Computed values

tetragonal Be<sub>2</sub>NiO<sub>3</sub> in P4<sub>2</sub>/mmc, tetragonal; r2SCAN; formation energy with respect to competing phases: 72 meV per atom
trigonal Zn(OH)<sub>2</sub>·H<sub>2</sub>O(21-30) surface in P31c, trigonal; r2SCAN (remark: perhaps lowered by a distortion); surface energy γ: 0.39 J m⁻²